Simulation summary

DFT (PBEsol) gives Sc substituting for Ti in TiMnCoPt (F-43m) (1 in 8) an energy of substitution of -0.16 eV.
PET-MAD-S 1.6 (machine-learned potential) predicts that dizirconium silicide (I4/mmm) has a formation enthalpy of -0.72 eV/atom. Experimentally, Zr2Si (I4/mcm) has a formation enthalpy of -210 kJ/mol, or -0.724 eV/atom (298 K).
r2SCAN meta-GGA gives Zn₂Cd₃MgTe₆ (Cm) a directionally averaged hole effective mass (harmonic mean) of 0.311 m_e.
BEEF-vdW gives CuPt₇ (Fm3̄m) a DOS near E_F (about ±0.4 eV) of 1.271 states/eV per atom.
r2SCAN meta-GGA gives Au₄Hf₃ (I4/mmm) an a-axis lattice constant of 3.510 Å, a ρ of 16.64 g/cm3 and a mean bond length at the Hf site for 5-fold coordination of 2.887 Å.
r2SCAN meta-GGA gives Pt substituting for Au in Cu₃Au₂ (P4/m) (1-in-12 replacement) an a-axis lattice constant of 6.148 Å, a cell length c of 3.671 Å, an average distance from the impurity site to the 12 nearest atoms of 2.686 Å and a volumetric strain based on volume per atom of -0.624 %.
PET-OMat-S (machine-learned potential) gives a neutral Cd vacancy in ZrCd3 (Pm-3m) (32-atom cell, Cd-rich) an E_f of 1.64 eV.
DFT (PBEsol) predicts that a thin film exposing the (010) face of Sn₂Ir₂Ba (thickness: approx. 12 Å, indexing: ordered cell) has a DOS near E_F (about ±0.2 eV) of 0.540 states/eV per atom.
MVS gives AlYMgGe₂(112̄0) surface (P3m1) (slab thickness = 6.4 Å) a theoretical E_g of 0.21 eV.
HSE06 hybrid DFT gives a neutral O interstitial in W₃VTa₂ (P4/mmm) (24-atom supercell, referenced to the pure elements) (remark: doubtful: it includes the strain energy of another functional's geometry) an E_f of -0.87 eV.
HISS predicts that ordered AlP₀.₂₅As₀.₇₅(112̄0) surface (P3m1) (slab thickness = 9.9 Å) (remark: doubtful: it includes the strain energy of another functional's geometry) has an E_surf of 0.84 J m⁻².
r2SCAN meta-GGA gives germanium(100) surface (P4₃2₁2) (14.8 Å film with H-terminated surfaces) a centre-to-centre vertical distance between the film's highest and lowest atoms other than hydrogen of 13.91 Å and a minimum pair distance r_min (H atoms omitted) of 2.446 Å.
DFT (PBEsol) predicts that a thin film exposing the (100) face of Ru₂YGeSi (thickness of about 8 Å, with substitution of the outermost Ru by Ni) has a mean NN distance of 2.397 Å, a thickness d from the bottommost to the topmost atom of 6.325 Å and a nearest-neighbor distance between a substituted site and the rest of the film of 2.221 Å.
r2SCAN meta-GGA gives Rh₃La₂Ge(101̄0) surface (P6₃/mmc) (slab thickness = 14.6 Å) a DOS near E_F (about ±0.2 eV) of 0.637 states/eV per atom.
HSE06 hybrid DFT gives GdY2Zn6Al6 (Fmmm) a magnetic moment per atom of 0.48 Bohr magnetons per atom.
optB86b-vdW gives SnSrS₂ (P2₁/m) a directionally averaged hole effective mass (harmonic mean) of 0.193 m_e.